DFT results

rSCAN gives the ε-elemental iron (0001) surface (5.8 Å film) (remark: doubtful) a work function of 5.27 eV. In the lab, Fe (bcc, Im-3m) shows a work function of 4.6 eV.